1. PbHg₂Zn₃Se₆ in Cm, In_Hg (4-fold site), 1 in every 6 substituted: PBE cell parameter a 15.32 Å, lattice constant b 4.181 Å, lattice parameter c 11.29 Å, average nearest-neighbor distance at the 4-coordinate dopant site 2.692 Å, change in average atomic volume 0.800 %
2. ordered In₀.₅Al₀.₅N in P3m1, O_N (next to 3 Al and 1 In), 1 in every 18 substituted: PBEsol cell parameter a 3.309 Å, lattice parameter c 5.484 Å, average nearest-neighbor distance at the 4-coordinate dopant site 2.109 Å, change in average atomic volume 0.748 %
3. TiZrCN in R3m, B substituting for N (next to 6 Ti), 12.5% B: r2SCAN cell parameter a 3.191 Å, lattice parameter c 31.02 Å, average nearest-neighbor distance at the 6-coordinate dopant site 2.219 Å, change in average atomic volume 1.062 %
4. PtCdAl₄ in C2/m: PBEsol cell parameter a 7.382 Å, lattice constant b 4.261 Å, lattice parameter c 7.508 Å, crystallographic density Dx 6.182 g/cc, average distance from each atom to its closest neighbor 2.543 Å, mean nearest-neighbour (NN) distance of platinum for a coordination number of 8 2.546 Å
5. orthorhombic tridymite (silica) in C222₁, Al_Si, 1 in every 12 substituted: PBEsol cell parameter a 5.074 Å, lattice constant b 8.888 Å, lattice parameter c 8.492 Å, average nearest-neighbor distance at the 4-coordinate dopant site 1.737 Å, change in average atomic volume 4.364 %
6. Lu₂LaIn₅Ga₄ in Pmm2: PBEsol cell parameter a 4.405 Å, lattice constant b 4.466 Å, lattice parameter c 13.26 Å
7. InAlSb2 in P3m1, Ge substituting for Al, under -1% of biaxial strain in the (0001) plane, 1 in 9: PBEsol cell parameter a 4.425 Å, lattice parameter c 7.407 Å, average nearest-neighbor distance at the 4-coordinate dopant site 2.733 Å, change in average atomic volume 0.166 %
8. Li₂BiSbO₆ in Amm2: PBE cell parameter a 5.938 Å, lattice constant b 7.090 Å, lattice parameter c 7.453 Å, crystallographic density Dx 4.663 g/cc, average distance from each atom to its closest neighbor 1.951 Å, mean nearest-neighbour (NN) distance of antimony for a coordination number of 5 1.992 Å
9. SnSi₂Ge₃ in P2, Al_Si (site 1 of 3), 1 in every 8 substituted: PBEsol cell parameter a 5.713 Å, lattice constant b 5.729 Å, lattice parameter c 9.162 Å, average nearest-neighbor distance at the 4-coordinate dopant site 2.485 Å, change in average atomic volume 0.895 %
10. cupric oxide (CuO) in P6₃mc: PBEsol cell parameter a 3.073 Å, lattice parameter c 5.364 Å
11. MgZrRuIn in P4mm: PBEsol cell parameter a 3.272 Å, lattice parameter c 7.008 Å, crystallographic density Dx 7.337 g/cc, average distance from each atom to its closest neighbor 2.805 Å, separation of the closest pair of atoms 2.706 Å
12. Pb₃S₂Se in I4/mmm, Cl_S, 1 in every 10 substituted: PBEsol cell parameter a 4.238 Å, lattice parameter c 17.97 Å, average nearest-neighbor distance at the 6-coordinate dopant site 3.131 Å, change in average atomic volume 0.953 %
13. Fe3Co2Ni in P4/mmm, Cu substituting for Fe (8-fold site), under -3% of biaxial strain in the (001) plane, 8.33% Cu: PBE cell parameter a 2.780 Å, lattice parameter c 8.886 Å, average nearest-neighbor distance at the 8-coordinate dopant site 2.484 Å, change in average atomic volume -0.563 %
14. ordered W₀.₅Mo₀.₅Ge₀.₅Si₁.₅ in Amm2: PBEsol cell parameter a 4.565 Å, lattice constant b 4.563 Å, lattice parameter c 7.914 Å, crystallographic density Dx 8.797 g/cc, average distance from each atom to its closest neighbor 2.606 Å, separation of the closest pair of atoms 2.583 Å
15. ordered In₀.₇₅Ga₀.₂₅Se₀.₇₅S₀.₂₅ in P3m1, Ge_Ga, 1 in every 4 substituted: PBE+D3(BJ) cell parameter a 3.944 Å, lattice parameter c 16.20 Å, average nearest-neighbor distance at the 4-coordinate dopant site 2.609 Å, change in average atomic volume 0.802 %
16. covellite CuS in P63/mmc: r2SCAN cell parameter a 3.771 Å, lattice parameter c 16.33 Å [observed: a = 3.78, c = 16.35 Å (covellite)]
17. MnIr3Si4 in R3: PBEsol cell parameter a 6.626 Å, lattice parameter c 8.050 Å, crystallographic density Dx 12.11 g/cc, average distance from each atom to its closest neighbor 2.434 Å, mean nearest-neighbour (NN) distance of manganese for a coordination number of 13 2.665 Å
18. ordered MoS₁.₂₅Se₀.₇₅ in Pm: PBE+D3(BJ) cell parameter a 5.527 Å, lattice constant b 3.195 Å, lattice parameter c 12.35 Å, lattice angle β of the conventional cell 90.48 deg
19. TaSi₃C₄ in P3m1, substitutional vanadium on the Ta site, 1 in every 4 substituted: PBE cell parameter a 3.141 Å, lattice parameter c 10.61 Å, average nearest-neighbor distance at the 4-coordinate dopant site 1.992 Å, change in average atomic volume -1.441 %
20. trichromium silicide (Cr₃Si) in Fm3̄m: PBEsol cell parameter a 5.644 Å, crystallographic density Dx 6.802 g/cc, average distance from each atom to its closest neighbor 2.444 Å, separation of the closest pair of atoms 2.444 Å [observed: Cr3Si (Pm-3n): density 6.45 g/cm³]
21. nonacobalt octasulfide (Co₉S₈) in I4/mmm: r2SCAN cell parameter a 6.872 Å, lattice parameter c 9.717 Å
22. HfPtSe4 in P2/m: PBE+D3(BJ) cell parameter a 5.892 Å, lattice constant b 3.740 Å, lattice parameter c 6.104 Å, crystallographic density Dx 8.518 g/cc, average distance from each atom to its closest neighbor 2.574 Å, mean nearest-neighbour (NN) distance of hafnium for a coordination number of 6 2.663 Å
23. Al₅GaN₆ in P31m: LDA cell parameter a 5.371 Å, lattice parameter c 4.993 Å
24. Li₂MgBi in P4/mmm: PBE cell parameter a 3.096 Å, lattice parameter c 4.439 Å, crystallographic density Dx 4.822 g/cc, average distance from each atom to its closest neighbor 3.096 Å, mean nearest-neighbour (NN) distance of bismuth for a coordination number of 12 3.111 Å, mean nearest-neighbour (NN) distance of magnesium for a coordination number of 12 3.111 Å